Simulation summary

the study of adsorption in HSE06 (starting from r2SCAN's structures) predicts that the CsCl-type RuAl(1 1 0) surface has an energy of hydrogen adsorption with the Heyd–Scuseria–Ernzerhof (HSE06) functional of -0.96 eV, a CO adsorption energy (HSE06) of -2.358 eV and a HSE06-calculated ΔE_H* − ΔE_CO* of 1.40 eV. the study of adsorption in HSE06 (starting from r2SCAN's structures) gives the (311) surface of Hf2MoIr (space group Fm-3m) an energy of hydrogen adsorption with the Heyd–Scuseria–Ernzerhof (HSE06) functional of -1.087 eV.